{"compound": "InZrBr5", "space_group": "C2/c", "method": "r2SCAN+rVV10", "quadrupole coupling size (Zr) [MHz]": 63.5, "highest NQR line (Zr) [MHz]": 18.6}